Relaxed structures from a DFT study of O on C's site at the Si core of the basal 90° Shockley partial in SiC (P63mc)

They can include metastable forms and reference structures, such as a clean host or a free molecule. Learned potentials proposed many of the starting structures, and made any amorphous part.

The defect in the dipole's cell (C447OSi448, charge +1, net moment 1 μB), relaxed in r2SCAN:
896
Lattice="19.5304 -20.1947 -1.4829 17.7455 20.1947 1.5496 0 0 12.3107" pbc="T T T"
C 7.011 -2.98 -0.085
Si 5.333 -2.254 -0.103
C 19.105 -17.969 -0.028
Si 20.904 -17.345 -0.031
C 15.692 -15.422 -0.006
C 20.985 -15.45 -0.008
Si 17.466 -14.799 -0.004
Si 22.778 -14.826 -0.003
C 17.501 -12.906 0.015
C 22.816 -12.919 0.022
Si 15.738 -12.274 0.017
Si 21.043 -12.285 0.021
Si 26.389 -12.314 0.044
C 10.428 -10.419 0.026
C 15.736 -10.396 0.034
C 21.053 -10.388 0.038
C 26.399 -10.393 0.049
Si 13.963 -9.779 0.035
Si 19.272 -9.759 0.04
Si 24.619 -9.748 0.046
C 8.647 -7.954 0.006
Si 10.419 -7.358 0.038
C 31.811 -5.313 0.03
Si 6.934 -4.853 -0.033
Si 28.184 -4.594 0.038
C 33.732 -2.809 0.001
C 28.165 -2.586 0.014
Si 31.966 -2.145 -0.009
C 13.94 -7.901 0.051
C 19.25 -7.862 0.057
C 24.615 -7.827 0.058
C 29.972 -7.822 0.051
Si 15.695 -7.259 0.059
Si 21.021 -7.231 0.06
Si 26.399 -7.184 0.06
C 10.411 -5.509 0.061
C 15.643 -5.375 0.081
C 20.968 -5.337 0.078
C 26.383 -5.251 0.069
Si 12.137 -4.819 0.083
Si 17.389 -4.727 0.084
Si 22.733 -4.694 0.081
C 12.083 -2.934 0.129
C 17.275 -2.834 0.105
C 22.616 -2.797 0.105
Si 15.478 -2.218 0.118
Si 20.781 -2.187 0.103
Si 26.254 -2.193 0.091
C 15.253 -0.333 0.145
C 20.567 -0.302 0.119
Si 18.757 0.325 0.117
Si 23.932 0.396 0.107
Si 10.319 -2.408 0.155
Si 13.424 0.279 0.194
C 9.896 -0.574 0.451
C 8.309 -0.559 1.1
C 4.437 -2.876 1.449
Si 7.889 -2.392 1.441
C 2.932 -0.318 1.415
C 29.64 -0.186 1.391
Si 4.76 0.293 1.367
C 4.939 2.184 1.431
Si 6.778 2.768 1.438
Si 18.251 -17.33 1.514
C 23.658 -15.47 1.532
C 18.331 -15.439 1.532
Si 14.844 -14.767 1.538
Si 20.113 -14.811 1.535
Si 7.766 -7.351 1.538
C 7.779 -5.496 1.521
C 30.996 -2.756 1.542
Si 2.714 -2.214 1.453
Si 34.672 -2.184 1.533
Si 29.215 -2.036 1.54
C 34.882 -0.29 1.501
Si 36.687 0.334 1.508
Si 31.429 0.391 1.462
C 31.593 2.279 1.518
Si 33.368 2.885 1.524
C 6.821 4.678 1.493
C 12.206 9.78 1.55
Si 10.43 10.439 1.542
C 15.8 12.311 1.531
C 21.1 12.282 1.534
Si 17.585 12.932 1.528
Si 22.872 12.886 1.535
Si 12.243 12.976 1.529
C 17.645 14.825 1.508
C 22.908 14.762 1.512
Si 14.101 15.487 1.507
Si 19.436 15.452 1.502
C 19.555 17.349 1.472
Si 17.812 17.996 1.475
C 14.861 -12.888 1.555
C 20.153 -12.911 1.556
C 25.489 -12.943 1.576
Si 13.094 -12.27 1.557
Si 18.385 -12.281 1.558
Si 23.713 -12.295 1.566
C 13.088 -10.405 1.57
C 18.389 -10.392 1.575
C 23.726 -10.386 1.581
Si 11.313 -9.807 1.568
Si 16.613 -9.764 1.577
Si 21.943 -9.753 1.581
Si 27.292 -9.747 1.592
C 11.301 -7.946 1.577
C 16.588 -7.874 1.595
C 21.93 -7.845 1.596
C 27.296 -7.814 1.596
Si 13.053 -7.298 1.592
Si 18.351 -7.243 1.599
Si 23.708 -7.208 1.6
Si 29.081 -7.172 1.589
C 13.018 -5.425 1.617
C 18.294 -5.354 1.618
C 23.67 -5.298 1.615
C 29.093 -5.229 1.579
Si 9.541 -4.918 1.601
Si 14.75 -4.752 1.625
Si 20.051 -4.714 1.622
Si 30.929 -4.657 1.568
Si 25.448 -4.645 1.617
C 19.932 -2.82 1.641
C 25.362 -2.7 1.634
Si 18.12 -2.201 1.645
Si 23.479 -2.155 1.641
C 10.509 2.085 1.646
C 15.936 2.203 1.644
C 21.249 2.23 1.631
C 26.45 2.348 1.647
Si 12.302 2.77 1.644
Si 17.696 2.839 1.632
Si 22.982 2.88 1.638
Si 28.187 3.025 1.551
C 12.236 4.673 1.601
C 17.613 4.727 1.605
C 22.922 4.757 1.604
C 28.18 4.866 1.557
Si 8.627 5.288 1.559
Si 14.019 5.333 1.599
Si 19.376 5.367 1.601
Si 24.665 5.425 1.597
Si 29.953 5.452 1.552
C 8.636 7.221 1.553
C 13.991 7.241 1.576
C 19.339 7.258 1.58
C 24.645 7.293 1.578
C 29.954 7.319 1.566
Si 12.204 7.865 1.568
Si 17.557 7.881 1.576
Si 22.869 7.893 1.578
Si 28.18 7.92 1.568
C 17.55 9.771 1.556
C 22.857 9.763 1.562
Si 15.776 10.408 1.55
Si 21.089 10.396 1.555
Si 26.397 10.379 1.567
C 9.557 -3.088 1.665
C 14.65 -2.86 1.655
Si 12.865 -2.26 1.677
C 17.917 -0.316 1.659
C 23.251 -0.276 1.667
Si 16.101 0.31 1.675
Si 21.412 0.344 1.654
C 12.575 -0.377 1.76
Si 10.703 0.186 1.89
Si 26.843 0.581 2.073
Si 7.492 0.207 2.747
C 5.62 -0.36 2.877
Si 28.944 0.58 2.944
Si 20.905 -17.344 3.047
Si 6.934 -4.853 3.045
C 7.011 -2.98 2.993
Si 5.333 -2.254 2.975
C 32.254 -0.261 3.009
Si 2.075 0.322 2.963
Si 34.049 0.351 3.04
C 7.685 2.106 2.967
C 2.242 2.214 2.986
Si 4.057 2.827 2.978
Si 5.931 5.333 3.034
C 14.976 14.842 3.048
C 20.289 14.807 3.046
Si 22.071 15.422 3.042
Si 16.78 15.466 3.043
C 16.896 17.364 3.019
C 19.107 -17.968 3.051
C 15.696 -15.42 3.073
C 20.986 -15.449 3.07
Si 17.469 -14.798 3.076
Si 22.778 -14.826 3.075
C 17.502 -12.905 3.094
C 22.816 -12.919 3.099
Si 15.74 -12.272 3.097
Si 21.043 -12.285 3.098
Si 26.389 -12.314 3.122
C 10.428 -10.416 3.104
C 15.737 -10.394 3.113
C 21.053 -10.388 3.115
C 26.399 -10.393 3.127
Si 13.963 -9.778 3.113
Si 19.272 -9.759 3.118
Si 24.619 -9.747 3.123
C 8.647 -7.954 3.084
C 13.94 -7.9 3.129
C 19.251 -7.861 3.135
C 24.616 -7.826 3.136
C 29.973 -7.822 3.128
Si 10.419 -7.358 3.116
Si 15.695 -7.259 3.137
Si 21.022 -7.23 3.139
Si 26.399 -7.175 3.137
C 10.411 -5.509 3.139
C 31.814 -5.315 3.108
C 26.383 -5.242 3.147
Si 28.184 -4.571 3.12
C 33.739 -2.811 3.078
C 28.174 -2.59 3.096
Si 31.976 -2.147 3.07
C 34.211 2.242 3.061
C 29.05 2.431 3.076
Si 9.544 2.693 3.137
Si 30.799 2.966 3.069
C 9.527 4.628 3.116
C 14.934 4.711 3.144
C 20.276 4.737 3.144
C 25.55 4.823 3.136
C 30.826 4.831 3.086
Si 11.319 5.297 3.13
Si 16.707 5.355 3.139
Si 22.029 5.382 3.141
Si 27.304 5.468 3.103
C 11.31 7.222 3.108
C 16.671 7.253 3.117
C 21.996 7.265 3.119
C 27.295 7.325 3.106
Si 9.531 7.866 3.093
Si 14.884 7.874 3.112
Si 20.219 7.884 3.116
Si 25.52 7.911 3.114
C 9.537 9.791 3.081
C 14.882 9.774 3.092
C 20.208 9.766 3.097
C 25.51 9.77 3.107
Si 13.105 10.418 3.086
Si 18.438 10.404 3.091
Si 23.737 10.385 3.099
C 13.126 12.331 3.07
C 18.458 12.299 3.071
C 23.739 12.257 3.079
Si 14.921 12.945 3.067
Si 20.235 12.918 3.069
C 15.643 -5.375 3.159
C 20.97 -5.336 3.155
Si 12.137 -4.819 3.16
Si 17.39 -4.728 3.162
Si 22.737 -4.691 3.161
C 12.083 -2.934 3.207
C 17.275 -2.835 3.182
C 22.628 -2.793 3.179
Si 10.319 -2.408 3.232
Si 15.478 -2.219 3.196
Si 20.792 -2.187 3.179
Si 26.241 -2.071 3.201
C 15.252 -0.334 3.222
C 20.587 -0.303 3.192
Si 18.768 0.325 3.191
Si 24.055 0.376 3.237
C 13.244 2.171 3.195
C 18.605 2.215 3.173
C 23.87 2.259 3.175
Si 15.016 2.819 3.178
Si 20.353 2.853 3.17
Si 25.572 2.965 3.18
Si 13.424 0.279 3.271
C 25.832 -0.233 3.358
C 9.896 -0.574 3.528
C 8.309 -0.559 4.178
Si 4.76 0.293 4.445
C 4.437 -2.876 4.526
Si 7.889 -2.392 4.519
Si 2.714 -2.213 4.531
C 2.931 -0.318 4.494
C 29.682 -0.195 4.467
Si 31.454 0.39 4.548
C 4.939 2.184 4.509
Si 6.778 2.768 4.516
C 19.555 17.349 4.55
C 18.008 19.892 4.529
Si 18.252 -17.331 4.594
C 23.658 -15.47 4.61
C 18.332 -15.439 4.611
Si 14.838 -14.774 4.615
Si 20.113 -14.811 4.613
C 14.858 -12.892 4.632
C 20.153 -12.911 4.634
Si 13.093 -12.269 4.635
Si 18.385 -12.281 4.636
Si 23.713 -12.294 4.644
C 13.088 -10.405 4.649
Si 11.313 -9.807 4.646
Si 7.766 -7.351 4.616
C 7.779 -5.496 4.599
Si 30.93 -4.66 4.646
C 31.006 -2.76 4.62
Si 34.674 -2.184 4.612
Si 29.225 -2.049 4.604
C 34.886 -0.29 4.585
Si 36.689 0.335 4.588
C 31.604 2.28 4.6
Si 33.375 2.887 4.606
Si 28.179 3.034 4.623
C 6.82 4.678 4.571
C 28.183 4.876 4.632
Si 8.627 5.288 4.637
Si 29.955 5.458 4.628
C 8.636 7.222 4.631
C 29.956 7.324 4.643
Si 12.204 7.865 4.645
Si 28.181 7.923 4.646
C 12.206 9.78 4.627
C 17.55 9.771 4.634
C 22.856 9.764 4.64
Si 10.43 10.439 4.62
Si 15.776 10.408 4.628
Si 21.089 10.397 4.633
Si 26.397 10.379 4.645
C 15.8 12.31 4.609
C 21.1 12.282 4.612
Si 17.585 12.932 4.606
Si 22.871 12.887 4.613
Si 12.244 12.975 4.607
C 17.645 14.825 4.586
C 22.908 14.763 4.589
Si 14.103 15.485 4.585
Si 19.436 15.452 4.58
Si 17.813 17.996 4.553
C 25.489 -12.943 4.653
C 18.389 -10.392 4.653
C 23.726 -10.387 4.658
Si 16.613 -9.763 4.655
Si 21.942 -9.754 4.659
Si 27.291 -9.746 4.668
C 11.301 -7.946 4.655
C 16.588 -7.874 4.673
C 21.928 -7.849 4.674
C 27.296 -7.813 4.673
Si 13.053 -7.298 4.67
Si 18.351 -7.243 4.677
Si 23.705 -7.21 4.678
Si 29.081 -7.17 4.666
C 13.018 -5.425 4.695
C 18.295 -5.354 4.696
C 23.665 -5.308 4.693
C 29.094 -5.233 4.656
Si 9.541 -4.918 4.679
Si 14.75 -4.752 4.703
Si 20.052 -4.714 4.698
Si 25.444 -4.645 4.7
C 9.557 -3.088 4.743
C 14.65 -2.86 4.732
C 19.935 -2.82 4.715
C 25.354 -2.746 4.726
Si 18.122 -2.202 4.72
Si 23.49 -2.155 4.726
C 17.921 -0.316 4.731
Si 16.103 0.31 4.75
Si 21.42 0.34 4.738
C 10.509 2.086 4.724
C 15.937 2.202 4.72
C 21.249 2.229 4.71
C 26.442 2.386 4.714
Si 12.302 2.77 4.721
Si 17.697 2.839 4.708
Si 22.985 2.877 4.712
C 12.236 4.673 4.679
C 17.614 4.726 4.682
C 22.922 4.758 4.682
Si 14.019 5.333 4.677
Si 19.377 5.366 4.678
Si 24.664 5.429 4.674
C 13.991 7.241 4.654
C 19.339 7.258 4.657
C 24.644 7.297 4.656
Si 17.558 7.881 4.653
Si 22.869 7.894 4.655
Si 12.865 -2.26 4.755
C 12.575 -0.378 4.837
C 23.227 -0.277 4.762
Si 26.648 0.542 4.942
Si 10.703 0.186 4.967
Si 7.492 0.207 5.825
Si 28.85 0.552 5.931
C 5.62 -0.36 5.955
Si 2.075 0.322 6.043
C 7.685 2.106 6.045
C 19.105 -17.969 6.131
Si 20.904 -17.345 6.126
C 20.985 -15.45 6.148
Si 6.934 -4.853 6.123
C 7.011 -2.98 6.071
Si 5.333 -2.254 6.053
Si 31.976 -2.149 6.148
C 32.256 -0.263 6.097
Si 34.049 0.351 6.124
C 2.242 2.214 6.064
C 34.213 2.241 6.142
C 29.014 2.398 6.142
Si 4.057 2.827 6.056
Si 30.777 2.948 6.141
Si 5.931 5.333 6.111
C 13.126 12.33 6.148
C 18.457 12.299 6.149
Si 14.921 12.945 6.145
Si 20.234 12.918 6.147
C 14.976 14.841 6.127
C 20.289 14.807 6.124
Si 22.07 15.422 6.12
Si 16.781 15.465 6.121
C 16.897 17.363 6.098
C 15.69 -15.424 6.15
Si 17.465 -14.8 6.153
Si 22.778 -14.826 6.153
C 17.5 -12.907 6.171
C 22.816 -12.92 6.177
Si 15.737 -12.275 6.174
Si 21.042 -12.286 6.177
Si 26.389 -12.314 6.199
C 10.428 -10.418 6.183
C 15.736 -10.396 6.19
C 21.052 -10.389 6.194
C 26.399 -10.394 6.204
Si 13.963 -9.779 6.192
Si 19.272 -9.76 6.196
Si 24.619 -9.748 6.201
C 8.647 -7.954 6.162
C 13.94 -7.901 6.207
C 19.25 -7.863 6.213
C 24.616 -7.829 6.213
C 29.973 -7.822 6.206
Si 10.419 -7.358 6.194
Si 15.695 -7.259 6.215
Si 21.02 -7.231 6.216
Si 26.399 -7.179 6.215
C 10.411 -5.509 6.217
C 15.643 -5.375 6.237
C 20.967 -5.338 6.233
C 26.384 -5.255 6.226
C 31.814 -5.316 6.187
Si 12.137 -4.819 6.238
Si 17.39 -4.728 6.239
Si 22.734 -4.694 6.236
Si 28.182 -4.576 6.193
C 33.74 -2.812 6.157
C 28.173 -2.599 6.165
C 18.603 2.215 6.25
Si 9.544 2.693 6.215
Si 20.352 2.853 6.244
Si 25.572 2.969 6.248
C 9.527 4.628 6.194
C 14.934 4.711 6.221
C 20.275 4.737 6.221
C 25.548 4.828 6.214
C 30.816 4.819 6.162
Si 11.319 5.297 6.208
Si 16.707 5.355 6.217
Si 22.029 5.383 6.217
Si 27.302 5.47 6.178
C 11.31 7.222 6.186
C 16.671 7.253 6.195
C 21.996 7.266 6.197
C 27.295 7.327 6.184
Si 9.531 7.866 6.17
Si 14.884 7.874 6.19
Si 20.219 7.884 6.193
Si 25.52 7.912 6.193
C 9.537 9.792 6.159
C 14.882 9.774 6.17
C 20.207 9.767 6.175
C 25.51 9.77 6.185
Si 13.105 10.417 6.164
Si 18.438 10.404 6.169
Si 23.737 10.385 6.176
C 23.739 12.257 6.157
C 12.083 -2.934 6.284
C 17.276 -2.835 6.258
C 22.619 -2.799 6.257
Si 10.319 -2.408 6.31
Si 15.478 -2.219 6.272
Si 20.789 -2.187 6.256
Si 26.229 -2.077 6.272
C 15.252 -0.334 6.298
C 20.572 -0.304 6.269
Si 13.424 0.279 6.348
Si 18.764 0.324 6.268
Si 24.048 0.37 6.32
C 13.243 2.171 6.272
C 23.869 2.259 6.254
Si 15.016 2.819 6.255
C 25.845 -0.223 6.433
C 9.896 -0.574 6.606
C 8.309 -0.559 7.255
C 29.619 -0.192 7.508
Si 4.76 0.293 7.522
C 4.437 -2.876 7.604
Si 7.889 -2.392 7.596
Si 2.714 -2.214 7.609
C 2.932 -0.318 7.572
Si 31.414 0.389 7.612
C 4.939 2.184 7.586
Si 6.778 2.768 7.593
C 6.821 4.678 7.649
C 19.555 17.349 7.628
Si 17.812 17.996 7.632
C 18.007 19.892 7.61
Si 18.246 -17.332 7.671
C 23.658 -15.47 7.687
C 18.328 -15.441 7.689
Si 14.834 -14.777 7.692
Si 20.111 -14.812 7.691
C 14.856 -12.895 7.71
C 20.152 -12.912 7.711
C 25.489 -12.943 7.731
Si 13.091 -12.274 7.713
Si 18.383 -12.283 7.714
Si 23.713 -12.295 7.721
C 13.087 -10.408 7.727
C 18.388 -10.393 7.731
C 23.725 -10.388 7.736
Si 11.313 -9.808 7.724
Si 16.613 -9.765 7.733
Si 21.942 -9.755 7.736
Si 27.292 -9.748 7.746
C 11.301 -7.947 7.733
Si 7.766 -7.352 7.694
Si 13.053 -7.298 7.748
Si 29.08 -7.171 7.743
C 7.779 -5.496 7.676
C 29.092 -5.234 7.733
Si 30.926 -4.659 7.723
C 30.998 -2.757 7.696
Si 34.671 -2.184 7.692
Si 29.211 -2.05 7.668
C 34.88 -0.29 7.668
Si 36.686 0.334 7.669
C 31.588 2.276 7.673
Si 33.365 2.884 7.681
Si 28.169 3.023 7.695
C 28.179 4.867 7.707
Si 8.627 5.288 7.715
Si 29.95 5.452 7.704
C 8.636 7.221 7.709
C 13.991 7.241 7.731
C 19.339 7.258 7.735
C 24.644 7.296 7.735
C 29.954 7.319 7.72
Si 12.204 7.865 7.723
Si 17.557 7.881 7.731
Si 22.869 7.894 7.733
Si 28.18 7.921 7.724
C 12.206 9.78 7.705
C 17.55 9.771 7.711
C 22.856 9.764 7.717
Si 10.43 10.439 7.698
Si 15.776 10.408 7.706
Si 21.089 10.396 7.711
Si 26.397 10.378 7.723
C 15.8 12.311 7.687
C 21.1 12.282 7.69
Si 17.585 12.932 7.684
Si 22.871 12.886 7.691
Si 12.243 12.975 7.685
C 17.644 14.825 7.664
C 22.908 14.762 7.667
Si 14.103 15.485 7.663
Si 19.436 15.452 7.658
C 16.587 -7.875 7.751
C 21.927 -7.85 7.752
C 27.296 -7.817 7.751
Si 18.35 -7.243 7.754
Si 23.705 -7.212 7.754
C 13.018 -5.425 7.773
C 18.293 -5.355 7.774
C 23.663 -5.311 7.77
Si 9.541 -4.918 7.757
Si 14.75 -4.752 7.78
Si 20.05 -4.715 7.775
Si 25.442 -4.651 7.771
C 9.557 -3.088 7.82
C 14.65 -2.859 7.81
C 19.931 -2.821 7.792
C 25.346 -2.751 7.803
Si 12.865 -2.26 7.832
Si 18.12 -2.201 7.798
Si 23.48 -2.159 7.799
C 17.913 -0.316 7.808
C 23.204 -0.282 7.837
Si 16.099 0.31 7.827
Si 21.404 0.34 7.81
C 10.509 2.086 7.801
C 15.935 2.203 7.798
C 21.245 2.23 7.787
C 26.431 2.385 7.792
Si 12.302 2.77 7.799
Si 17.695 2.839 7.785
Si 22.98 2.879 7.783
C 12.236 4.673 7.756
C 17.613 4.727 7.76
C 22.92 4.759 7.76
Si 14.019 5.333 7.754
Si 19.376 5.367 7.755
Si 24.663 5.428 7.751
C 12.576 -0.377 7.914
Si 10.703 0.186 8.045
Si 26.618 0.543 8.022
Si 7.492 0.207 8.903
C 5.62 -0.36 9.032
Si 28.818 0.552 9.006
C 7.011 -2.98 9.149
Si 5.333 -2.254 9.13
Si 2.075 0.321 9.12
C 7.685 2.106 9.123
C 2.243 2.213 9.142
Si 4.057 2.826 9.134
C 19.104 -17.969 9.206
Si 20.903 -17.345 9.202
C 20.985 -15.45 9.225
C 15.687 -15.426 9.228
Si 17.463 -14.802 9.231
Si 22.778 -14.827 9.23
C 17.499 -12.908 9.249
C 8.647 -7.955 9.239
Si 6.934 -4.853 9.2
C 33.731 -2.808 9.235
C 28.162 -2.599 9.241
Si 31.964 -2.147 9.224
C 32.215 -0.26 9.173
Si 34.028 0.351 9.201
C 34.203 2.24 9.219
C 29.006 2.394 9.215
Si 30.767 2.944 9.217
C 30.811 4.815 9.239
Si 5.931 5.333 9.189
Si 9.531 7.866 9.248
C 9.537 9.791 9.237
C 14.882 9.774 9.248
Si 13.105 10.417 9.242
Si 18.438 10.404 9.247
C 13.126 12.331 9.227
C 18.458 12.299 9.226
C 23.739 12.257 9.235
Si 14.921 12.945 9.223
Si 20.235 12.918 9.224
C 14.976 14.842 9.205
C 20.289 14.807 9.202
Si 22.071 15.422 9.197
Si 16.78 15.466 9.2
C 16.895 17.364 9.176
C 22.815 -12.92 9.255
Si 15.736 -12.277 9.252
Si 21.042 -12.286 9.254
Si 26.389 -12.315 9.277
C 10.428 -10.42 9.26
C 15.736 -10.398 9.268
C 21.052 -10.39 9.271
C 26.399 -10.394 9.282
Si 13.962 -9.78 9.269
Si 19.272 -9.76 9.273
Si 24.619 -9.749 9.278
C 13.94 -7.901 9.285
C 19.25 -7.863 9.29
C 24.615 -7.829 9.291
C 29.972 -7.822 9.284
Si 10.419 -7.358 9.271
Si 15.695 -7.259 9.292
Si 21.02 -7.232 9.293
Si 26.398 -7.182 9.292
C 10.411 -5.509 9.294
C 15.643 -5.375 9.314
C 20.966 -5.339 9.311
C 26.382 -5.256 9.302
C 31.811 -5.314 9.265
Si 12.137 -4.819 9.316
Si 17.389 -4.728 9.317
Si 22.732 -4.697 9.311
Si 28.178 -4.577 9.267
C 17.275 -2.834 9.337
C 22.615 -2.801 9.334
Si 20.781 -2.187 9.332
Si 26.222 -2.083 9.333
C 20.555 -0.305 9.341
Si 18.753 0.324 9.343
C 18.6 2.216 9.327
C 23.858 2.257 9.329
Si 9.544 2.693 9.293
Si 15.016 2.819 9.333
Si 20.348 2.855 9.32
Si 25.561 2.963 9.321
C 9.528 4.628 9.272
C 14.934 4.711 9.299
C 20.274 4.738 9.298
C 25.545 4.821 9.295
Si 11.32 5.297 9.286
Si 16.707 5.355 9.294
Si 22.027 5.383 9.293
Si 27.301 5.46 9.256
C 11.31 7.222 9.264
C 16.671 7.253 9.273
C 21.996 7.266 9.275
C 27.295 7.319 9.262
Si 14.884 7.874 9.267
Si 20.219 7.884 9.271
Si 25.52 7.909 9.271
C 20.207 9.767 9.253
C 25.511 9.768 9.263
Si 23.738 10.384 9.254
C 12.083 -2.934 9.362
Si 10.319 -2.408 9.388
Si 15.478 -2.218 9.35
C 15.252 -0.333 9.377
Si 13.424 0.279 9.426
Si 24.011 0.37 9.383
C 13.243 2.171 9.35
C 25.798 -0.235 9.495
C 9.896 -0.574 9.684
C 8.309 -0.559 10.333
C 2.933 -0.318 10.649
C 29.558 -0.179 10.619
Si 4.76 0.293 10.6
Si 18.248 -17.332 10.747
C 4.437 -2.876 10.682
Si 7.89 -2.392 10.674
Si 2.714 -2.214 10.686
Si 29.203 -2.044 10.74
C 34.878 -0.291 10.737
Si 36.685 0.334 10.742
Si 31.383 0.393 10.7
C 4.939 2.184 10.664
Si 6.779 2.768 10.671
C 6.821 4.678 10.726
C 17.645 14.825 10.742
C 22.908 14.762 10.745
Si 14.1 15.487 10.741
Si 19.436 15.452 10.736
C 19.555 17.349 10.706
Si 17.812 17.996 10.709
C 18.009 19.892 10.687
C 23.658 -15.47 10.765
C 18.329 -15.441 10.765
Si 14.831 -14.781 10.77
Si 20.112 -14.811 10.768
C 14.854 -12.898 10.788
C 20.152 -12.912 10.789
C 25.489 -12.943 10.809
Si 13.091 -12.273 10.789
Si 18.384 -12.282 10.791
Si 23.713 -12.295 10.799
C 13.087 -10.408 10.803
C 18.389 -10.393 10.808
C 23.725 -10.387 10.814
Si 11.313 -9.808 10.801
Si 16.613 -9.764 10.81
Si 21.942 -9.755 10.813
Si 27.292 -9.749 10.824
C 11.301 -7.947 10.81
C 16.588 -7.875 10.828
C 21.928 -7.849 10.829
C 27.296 -7.816 10.829
Si 7.766 -7.352 10.771
Si 13.053 -7.298 10.825
Si 18.35 -7.243 10.832
Si 23.705 -7.213 10.832
Si 29.08 -7.173 10.821
C 7.779 -5.496 10.754
C 23.663 -5.307 10.847
C 29.091 -5.231 10.81
Si 9.541 -4.918 10.834
Si 25.442 -4.661 10.844
Si 30.925 -4.657 10.8
C 30.988 -2.752 10.775
Si 34.669 -2.184 10.767
C 31.578 2.275 10.752
Si 33.358 2.882 10.759
Si 28.166 3 10.777
C 12.236 4.673 10.834
C 17.613 4.727 10.838
C 22.919 4.759 10.838
C 28.172 4.849 10.787
Si 8.627 5.288 10.792
Si 14.019 5.332 10.832
Si 19.376 5.367 10.833
Si 24.665 5.423 10.832
Si 29.946 5.443 10.783
C 8.636 7.221 10.786
C 13.991 7.241 10.809
C 19.339 7.258 10.813
C 24.644 7.291 10.815
C 29.951 7.312 10.799
Si 12.204 7.865 10.801
Si 17.557 7.881 10.809
Si 22.869 7.892 10.812
Si 28.179 7.918 10.802
C 12.206 9.78 10.783
C 17.55 9.771 10.789
C 22.857 9.763 10.795
Si 10.43 10.438 10.775
Si 15.776 10.408 10.784
Si 21.089 10.396 10.788
Si 26.397 10.378 10.8
C 15.8 12.311 10.765
C 21.1 12.282 10.767
Si 17.585 12.932 10.762
Si 22.872 12.886 10.768
Si 12.243 12.976 10.763
C 13.018 -5.425 10.85
C 18.294 -5.354 10.852
Si 14.75 -4.752 10.858
Si 20.05 -4.714 10.853
C 9.557 -3.088 10.898
C 14.65 -2.859 10.888
C 19.931 -2.82 10.872
C 25.347 -2.743 10.878
Si 12.865 -2.26 10.91
Si 18.119 -2.201 10.877
Si 23.461 -2.16 10.875
C 17.915 -0.315 10.89
C 23.164 -0.282 10.9
Si 16.099 0.31 10.907
Si 21.375 0.341 10.879
C 10.509 2.085 10.879
C 15.935 2.203 10.876
C 21.241 2.231 10.864
C 26.419 2.346 10.869
Si 12.302 2.77 10.877
Si 17.695 2.839 10.864
Si 22.975 2.884 10.855
C 12.576 -0.377 10.992
Si 10.703 0.186 11.123
Si 26.57 0.51 11.054
Si 7.492 0.207 11.98
C 5.62 -0.36 12.11
C 32.231 -0.26 12.237
Si 2.075 0.321 12.196
Si 28.751 0.512 12.171
C 7.685 2.106 12.2
C 2.242 2.213 12.219
Si 4.057 2.826 12.211
O 25.568 -0.235 12.293
Si 34.036 0.351 12.27
C 34.206 2.24 12.293
C 28.987 2.366 12.303
Si 30.758 2.93 12.298
C 9.528 4.628 12.349
C 30.804 4.805 12.319
Si 5.931 5.333 12.267
Si 27.303 5.459 12.335
C 11.31 7.222 12.341
C 27.294 7.318 12.339
Si 9.531 7.866 12.326
Si 14.884 7.874 12.345
Si 20.218 7.884 12.349
Si 25.521 7.91 12.348
C 9.537 9.791 12.315
C 14.882 9.774 12.325
C 20.208 9.766 12.33
C 25.511 9.768 12.34
Si 13.105 10.418 12.319
Si 18.438 10.404 12.324
Si 23.738 10.384 12.332
C 13.126 12.331 12.304
C 18.458 12.299 12.304
C 23.739 12.256 12.313
Si 14.921 12.946 12.3
Si 20.235 12.918 12.302
C 14.975 14.843 12.282
C 20.29 14.807 12.279
Si 22.071 15.421 12.275
Si 16.78 15.466 12.277
C 16.894 17.364 12.253
C 13.243 2.171 12.428
C 18.602 2.216 12.407
C 23.865 2.255 12.403
Si 9.544 2.693 12.37
Si 15.016 2.819 12.411
Si 20.349 2.855 12.4
Si 25.581 2.947 12.416
C 14.934 4.711 12.377
C 20.274 4.738 12.377
C 25.55 4.807 12.375
Si 11.319 5.297 12.363
Si 16.707 5.355 12.373
Si 22.027 5.383 12.373
C 16.671 7.253 12.35
C 21.996 7.265 12.353
C 18.008 19.892 13.762
